## BiInPd₅ [No. 123]
r²SCAN results
magnitude of the Bi quadrupole coupling constant: 237 MHz
highest zero-field quadrupole resonance frequency of the Bi nuclei: 39.5 MHz